At the r2SCAN-D4//ωB97X-D3(BJ) level, gaseous Mo(C4H6)(CO) (name: (butadiene)(carbonyl)molybdenum) (remark: not checked against measurements; a ground state's spin is unsure) shows an adiabatic ionization energy of 6.65 eV, an adiabatic electron affinity of 0.93 eV and an anion vertical detachment energy of 0.91 eV.
At the B2GP-PLYP-D3(BJ)//ωB97X-D3(BJ) level, gaseous AlCl(NMe2)2 (name: chlorobis(dimethylamido)aluminium) (remark: not checked against measurements) shows an adiabatic ionization energy of 7.91 eV, an adiabatic electron affinity of 0.16 eV and an anion vertical detachment energy of 1.41 eV.
At the ωB97M-V//ωB97X-D3(BJ) level, gaseous OsS2 (name: osmium disulfide) (remark: not checked against measurements) shows an adiabatic ionization energy of 8.71 eV, a vertical electron affinity of 2.64 eV and an adiabatic electron affinity of 3.03 eV.
At the B2GP-PLYP-D3(BJ)//ωB97X-D3(BJ) level, gaseous ZrClBr3 (name: tribromochlorozirconium) (remark: not checked against measurements) shows an adiabatic ionization energy of 10.41 eV, a vertical electron affinity of 1.15 eV, an adiabatic electron affinity of 1.64 eV and an anion vertical detachment energy of 2.08 eV.
At the ωB97M-V//ωB97X-D3(BJ) level, gaseous CH3CF2CF2 (remark: not checked against measurements) shows an adiabatic ionization energy of 8.44 eV.
According to B2GP-PLYP-D3(BJ)//ωB97X-D3(BJ), gaseous CClBrI2 (name: bromochlorodiiodomethane) (remark: not checked against measurements) has an adiabatic ionization energy (the cation is rearranged) of 9.08 eV, a vertical electron affinity of 1.14 eV, an adiabatic electron affinity of 1.83 eV and an anion vertical detachment energy of 2.64 eV.
According to PBE0-D3(BJ)//ωB97X-D3(BJ), gaseous AgCl (name: silver monochloride) (remark: not checked against measurements) has an adiabatic ionization energy of 9.89 eV, a vertical electron affinity of 1.46 eV, an adiabatic electron affinity of 1.55 eV and an anion vertical detachment energy of 1.68 eV.
According to ωB97M-V//ωB97X-D3(BJ), gaseous RuF(CO) (name: carbonylfluororuthenium) (remark: not checked against measurements; a ground state's spin is unsure) has an adiabatic ionization energy of 8.57 eV.